* K2CdGeSe4 (space group I-42m): r2SCAN+rVV10 ρ 4.47 g/cm³, energy above the convex hull of competing phases -26 meV/atom, E_coh 3.22 eV/atom
* MgSnF4 (magnesium tin fluoride) (space group Pnna): DFT-r2SCAN ρ 4.54 g/cm³, energy above the convex hull of competing phases 35 meV/atom, E_coh 4.50 eV/atom
* ordered Cs0.5K0.5Si (space group I41/acd), neutral K vacancy: DFT-r2SCAN change in net spin moment caused by a single vacancy 0.95 μ_B
* KGaAl2Te4 (potassium gallium aluminum telluride) (space group C2/c): DFT-r2SCAN heat of formation -0.65 eV/atom
* Cs3TaTe4 (cesium tantalum telluride) (space group Pnma), (011) surface plane: r2SCAN+rVV10 surface energy 0.23 J/m^2
* Ba16O15(O2) (space group I4/mmm): DFT-r2SCAN shear elastic modulus 37 GPa, Young's modulus E 95 GPa
* BaPdSe (space group P213): DFT-r2SCAN ρ 6.60 g/cm³, energy above the convex hull of competing phases 294 meV/atom, E_coh 4.19 eV/atom
* LaGaN (lanthanum gallium nitride) (space group Cmcm): r2SCAN+rVV10 net magnetization 0.00 μB per atom